1. V_O defect in the interface region of a-La2O3 on a-HfO2, 5.7 Å into the amorphous La2O3 from interface 1, at a site bonded to 4 La: HSE06 (remark: one site in one model; the glass itself may hold the carrier; includes a wider rearrangement of the stack; not converged with the cell's size; this method missed its lab check) transition level above valence band of amorphous La2O3 (-1/-2) 4.38 eV, transition level below conduction band of amorphous La2O3 (-1/-2) 0.34 eV, transition level above valence band of amorphous HfO2 (-1/-2) 5.09 eV, transition level below conduction band of amorphous HfO2 (-1/-2) 0.46 eV
2. zircon-type hafnium orthosilicate, Y_Hf–Y_Hf pair, in its lowest form at each charge: DD-r2SCAN (remark: not checked against measurements) transition level above valence band (0/-1) 1.27 eV, pressure coefficient of the transition level's height above the valence band (0/-1) -3 meV/GPa, pressure coefficient of the transition level's depth below the conduction band (0/-1) 27 meV/GPa
3. OH-modified Si(111) with one Si–OH bond at every surface Si atom, band of the O-H stretch of weakly hydrogen-bonded OH bonded to Si (mixed with the O-H stretch of OH bonded to Si; one mode per cell) at the reacting site after the step O-H* + SiMe3(NMe2) → O-SiMe3* + HNMe2, 1.2 nm² cell: rev-vdW-DF2 (remark: not checked against measurements; an idealized termination; the product may have lower forms) infrared intensity (per cell, field normal to the surface) 36 km/mol
4. the reaction Al(CH3)2Cl* → Al(CH3)2* + Cl* on Al-terminated Al3Ti(110) precovered with 10.0 Cl per nm², 1.4 nm² cell: optB88-vdW//rev-vdW-DF2 (remark: the same calculation in rev-vdW-DF2 missed its lab check on clean surfaces' barriers; the surface itself rearranges; counts from the reactant's rearranged layer; may include a further rebuilding of the surface; the clean surface's value is doubtful) energy of the transition state less that on the clean surface, both relative to the gas 3.60 eV
5. 4H-silicon carbide (#186), O_C–H_i pair, 4H polytype, charge -1, on the C site with 4 Si at 1.89 Å: r2SCAN (remark: such values missed their lab check; the frozen core may make Si's shifts 10 to 20% too large) initial-state Si 2p binding-energy shift from the perfect crystal (one atom 1.3 Å from the defect's centre) -0.01 eV, initial-state Si 2p binding-energy shift from the perfect crystal (one atom 1.8 Å from the defect's centre) -0.44 eV, initial-state Si 2p binding-energy shift from the perfect crystal (one atom 2.5 Å from the defect's centre) -0.10 eV, initial-state Si 2p binding-energy shift from the perfect crystal (one atom 2.6 Å from the defect's centre) -0.53 eV, initial-state Si 2p binding-energy shift from the perfect crystal (one atom 2.7 Å from the defect's centre) -0.42 eV, initial-state Si 2p binding-energy shift from the perfect crystal (one atom 3.0 Å from the defect's centre) -0.40 eV
6. gas-phase dissociative ionization e⁻ + AlMe2(NC4H8) → AlMe(NC4H8)⁺ + CH3 + 2 e⁻, ligand: pyrrolidino: B2GP-PLYP-D3(BJ)//ωB97X-D3(BJ) (remark: not checked against measurements) thermochemical threshold energy at 0 K 9.57 eV
7. elementary step HCHO(ad) → CH2(ad) + O(ad) on acac-modified Rh(111) (ligand density 1.9 nm⁻²), 1.57 nm² cell, acac: acetylacetonate: RPBE//rev-vdW-DF2 (remark: the clean surface's cell may differ in width) energy of the transition state less that on the clean surface, both relative to the gas 0.15 eV
8. baddeleyite-type hafnium dioxide, F_O–Y_Hf pair, charge -1, spin 1/2, on the O site with 3 Hf at a mean 2.08 Å, about C1 symmetry, nucleus: Hf with 7 O at 2.04 to 2.24 Å, 3.53 Å from the atom with the most spin: PBEsol on HSE06 geometries net spin on the atom (in its Voronoi cell) 0.015 electrons